Aurivillius-phase strontium bismuth tantalate (Cmc2₁) was studied in DFT (r2SCAN), where its peak center of the strongest Raman line equals 188 cm^-1, its percent of the area under the Raman spectrum due to the strongest band equals 7, its Raman efficiency (strongest line) equals 130 ×10⁻⁹ per cm per sr, its summed Raman efficiency ΣS_i (all peaks) equals 1800 ×10⁻⁹ per cm per sr and its average electronic dielectric constant equals 5.18. In experiments on SrBi2Ta2O9 (Cmc21), the electronic permittivity is 5.3.

barium magnesium tantalate (P3̄m1) was studied in DFT (r2SCAN), where its peak center of the strongest Raman line equals 790 cm^-1, its percent of the area under the Raman spectrum due to the strongest band equals 46, its Raman efficiency (strongest line) equals 200 ×10⁻⁹ per cm per sr, its summed Raman efficiency ΣS_i (all peaks) equals 450 ×10⁻⁹ per cm per sr and its average electronic dielectric constant equals 4.25.

Within DFT (r2SCAN), sodium metathioborate (R3̄c) is found to have a peak center of the strongest Raman line of 322 cm^-1, a percent of the area under the Raman spectrum due to the strongest band of 23, a Raman efficiency (strongest line) of 320 ×10⁻⁹ per cm per sr, a summed Raman efficiency ΣS_i (all peaks) of 1400 ×10⁻⁹ per cm per sr and an average electronic dielectric constant of 3.86.

Within DFT (r2SCAN), Y₃CuGeS₇ (P6₃) is found to have a peak center of the strongest Raman line of 369 cm^-1, a percent of the area under the Raman spectrum due to the strongest band of 46, a Raman efficiency (strongest line) of 1800 ×10⁻⁹ per cm per sr, a summed Raman efficiency ΣS_i (all peaks) of 3900 ×10⁻⁹ per cm per sr and an average electronic dielectric constant of 7.06.